Calculated properties

[r2SCAN+D3(BJ)] P1 S1 Se2 Zn1 [P-1]: volume per atom = 21.7 Å3/atom